First-principles data

With HSE06, we obtain for the H-decorated V_O near the interface of SiO2 on the polar faces of 4H-polytype SiC (3.1 Å inside the amorphous SiO2 layer from interface 1, which it forms with the Si face ((0001)) of 4H-SiC) (remark: one site in one model; the passivant doesn't stay bonded at the defect) a net spin polarization N↑ − N↓ in charge state +3 of 0.00 μB, a d_min of the H atom (bond to O, q = +3) of 0.970 angstrom and a q_IAO(H), charge state +3 of 0.41 e.